## (101)-oriented alpha-cristobalite SiO₂ with 4.9 Q3 Si-OH surface sites per nm², band of the rock of CH3 bonded to Si (the highest in wavenumber of 3 such; 3 modes per cell) at the reacting site before the step O-SiMe3* + SiH2(NEt2)2 → O-SiH2(NEt2)* + SiMe3(NEt2) (earlier: SiMe3(NMe2) binds at O-H and loses NMe2 as HNMe2), in-plane cell area of 1.6 nm²
r2SCAN+rVV10 results
share of the named motion in the band: 71 %